Simulation summary

At the HSE06 level, V_O + N near the interface of a-SiO2 on a-InGaZnO4 (at a depth of 0.3 Å in amorphous SiO2 from interface 1) (remark: one site in one model; the passivant doesn't stay bonded at the defect; a nearby site is lower; a lower state of another sort isn't counted; includes a wider rearrangement of the stack; an unsure charge correction; its depth differs with its charge; this method missed its lab check) shows a +4/+3 CTL referenced to the VBM of amorphous InGaZnO4 of 0.98 eV.
At the r2SCAN level, an O vacancy near the interface of amorphous Al2O3 on amorphous InGaZnO4 (1.6 Å into the amorphous InGaZnO4 from interface 2, at a site bonded to 2 In + 2 Zn) (remark: one site in one model; one charge is only metastable; the glass itself may hold the carrier; includes a wider rearrangement of the stack; not converged with the cell's size; a lower structure may be missing; the same calculation in HSE06 missed its lab check) shows a +2/+1 CTL referenced to the VBM of amorphous InGaZnO4 of 2.32 eV and a +2/0 CTL referenced to the VBM of amorphous InGaZnO4 of 1.86 eV.